Simulation summary

Within r2SCAN+rVV10, Cs3La2NpSe6 (C2/m) is found to have a closest Np–Se contact distance of 2.97 Å, a closest La–Se contact distance of 3.03 Å and a closest Cs–Se contact distance of 3.60 Å.
Within r2SCAN+U, Co2ZrGe4O12 (P4/nbm) is found to have a closest Ge–O contact distance of 1.74 Å, a closest Co–O contact distance of 2.06 Å and a closest Zr–O contact distance of 2.20 Å.
Within r2SCAN+rVV10, Fe3Te2Se (Cmm2) is found to have a closest Fe–Se contact distance of 2.43 Å and a closest Fe–Te contact distance of 2.60 Å.
ScPaS4 (C2/m) was studied in r2SCAN+rVV10, where its closest Pa–S contact distance equals 2.59 Å and its closest Sc–S contact distance equals 2.59 Å.
Within r²SCAN, MgAuZn (P-62m) is found to have a closest Au–Zn contact distance of 2.61 Å and a closest Mg–Au contact distance of 2.84 Å.
Li2CuBr4 (C2/m) was studied in r²SCAN, where its closest Cu–Br contact distance equals 2.45 Å and its closest Li–Br contact distance equals 2.65 Å.
C9H7BrCuN3O2 (P-1) was studied in r2SCAN+rVV10, where its closest O–H contact distance equals 1.02 Å, its closest C–H contact distance equals 1.08 Å, its closest C–O contact distance equals 1.24 Å, its closest C–N contact distance equals 1.31 Å, its d_NN(C–C) equals 1.38 Å and its closest Cu–N contact distance equals 1.92 Å.
Ca2Ni3PtSn4 (P-4m2) was studied in r²SCAN, where its closest Ni–Sn contact distance equals 2.49 Å, its closest Pt–Sn contact distance equals 2.62 Å and its closest Ca–Sn contact distance equals 3.32 Å.